Simulation summary

Crystal	Space group	System	Method	Lowest of the three local vibrational mode energies of C (host atoms fixed) [meV]	C LVM energy (middle of 3 modes, fixed host) [meV]	Vibrational quantum hν of C in a rigid host (stiffest of three modes) [meV]
TiAlN2	I41/amd	C trapped at a vacancy of N, C next to 3 Al and 3 Ti	r2SCAN	81	86	89
TiN	No. 225	interstitial carbon, kick-out geometry (lowest energy), C in the N site with the ejected N nearby, 1 N neighbours of C, host N moved off lattice positions	r2SCAN	64	64	117